Task: estimate the r2SCAN+rVV10 result for Sn<sub>3</sub>CuAs<sub>5</sub> (#1).
Answer: volume per atom 25.7 Å³ per atom

Task: estimate the r2SCAN+DMFT at 600 K, paramagnetic result for VTiMg<sub>2</sub>N<sub>4</sub> (#166) (double counting: following, bands: r2scan, kelvin: 600).
Answer: E<sub>g</sub> (DMFT, paramagnetic) 0.0 eV, mass renormalisation factor within DMFT 1.48, electronic specific heat coefficient γ per formula unit from dynamical mean-field theory 11.5 mJ/(mol K²), largest dynamically screened local magnetic moment along a single axis in the paramagnetic phase (DMFT) 0.42 μB and highest DMFT-calculated instantaneous local moment along the quantization axis 1.65 μB

Q: What does r2SCAN meta-GGA give for In<sub>2</sub>MgSrO<sub>5</sub> (#58)?
A: The calculated energy band gap is 2.83 eV.

Task: estimate the r2SCAN+rVV10 result for MoWZrO<sub>7</sub> (#12).
Answer: volume per atom 15.8 Å³ per atom

Task: estimate the G0W0@r2SCAN, with r2SCAN's spin-orbit correction result for Ba<sub>4</sub>As<sub>2</sub>Te (#122) (light: 638, lifetime: 1, gap: G0W0, bands: semilocal).
Answer: calculated band gap E<sub>g</sub> in the photovoltaic cell 1.94 eV

Q: What does HSE06 hybrid DFT give for BiSr<sub>2</sub>Ba<sub>2</sub>SbTe (#19)?
A: The calculated lowest direct bandgap is 1.73 eV.

Q: What does r2SCAN meta-GGA give for Ir<sub>2</sub>PtO<sub>6</sub> (#31) (remark: the magnetic order is undecided)?
A: The magnetization M is 0.03 μB per atom.

Q: What does r2SCAN meta-GGA give for Al<sub>2</sub>Co<sub>3</sub>FeMoHf (#25)?
A: The enthalpy of formation is -0.34 eV per atom.

Task: estimate the r2SCAN+rVV10 result for RuRh<sub>2</sub>Te<sub>6</sub> (#162).
Answer: magnetization M 0.00 μB per atom

Task: estimate the r2SCAN+rVV10 result for BBi (#2).
Answer: volume per atom 21.9 Å³ per atom

Q: What does r2SCAN+rVV10 give for TaSnAlO<sub>6</sub> (#3)?
A: The enthalpy of formation is -2.79 eV per atom.

Q: What does LAK give for Fe<sub>2</sub>Cu<sub>20</sub>O<sub>13</sub> (#5)?
A: The calculated minimum direct gap minus fundamental gap with the LAK functional is 0.00 eV.

Q: What does r2SCAN+rVV10 give for the (102) surface of CoBr2 (Pnma) (remark: may be polar)?
A: The surface formation energy is 0.28 J/m2.

Q: What does r2SCAN+rVV10 give for MgGa2TiO6 (P2/c)?
A: The mass per unit volume is 4.91 g cm⁻³, the signed distance to the hull of all other phases (positive above) is 16 meV/atom and the E<sub>coh</sub> is 5.70 eV per atom.

Q: What does r2SCAN meta-GGA give for Co<sub>4</sub>Nb<sub>5</sub>Ge (#12) (remark: the magnetic order is undecided)?
A: The max. atomic moment is 1.86 μB, the saturation magnetization is 0.32 T, the modulus of the electron spin polarization P(E<sub>F</sub>) is 7 % and the E(lowest non-FM order) − E(FM) is -14 meV per magnetic atom.

Q: What does r2SCAN meta-GGA give for ScY<sub>2</sub>H<sub>6</sub> (#139)?
A: The bulk modulus B<sub>0</sub> is 89 GPa.